GdPt₈Sn (Amm2); DFT (r2SCAN); mass per unit volume: 18.38 g/cm3; E_compound − E_competing phases: 70 meV atom⁻¹; cohesion energy: 5.80 eV per atom; electronic DOS g(EF): 0.74 per eV per atom
K₂CaSnO₄ (P2/m); DFT (r2SCAN); mass per unit volume: 4.19 g/cm3; E_compound − E_competing phases: -3 meV atom⁻¹
GdMg3 (Fm-3m); r2SCAN+rVV10; mass per unit volume: 3.91 g/cm3; E_compound − E_competing phases: -19 meV atom⁻¹; cohesion energy: 2.53 eV per atom; electronic DOS g(EF): 0.36 per eV per atom
Pb₂Th₃O₈ (I4/mmm); DFT (r2SCAN); mass per unit volume: 9.49 g/cm3; E_compound − E_competing phases: 18 meV atom⁻¹; cohesion energy: 6.82 eV per atom
AgAu2In2 (P-3m1); DFT (r2SCAN); mass per unit volume: 11.45 g/cm3; E_compound − E_competing phases: -3 meV atom⁻¹; cohesion energy: 3.12 eV per atom; electronic DOS g(EF): 0.23 per eV per atom
MnZn₂As₂ (Pmmn); r2SCAN+rVV10; mass per unit volume: 5.62 g/cm3; E_compound − E_competing phases: 21 meV atom⁻¹; cohesion energy: 2.85 eV per atom
ScPtAs (F-43m); DFT (r2SCAN); mass per unit volume: 9.08 g/cm3; E_compound − E_competing phases: 16 meV atom⁻¹; cohesion energy: 5.45 eV per atom; electronic DOS g(EF): 0.00 per eV per atom
RbHgF₂ (I4/mmm); DFT (r2SCAN); mass per unit volume: 6.78 g/cm3; E_compound − E_competing phases: 148 meV atom⁻¹; cohesion energy: 2.71 eV per atom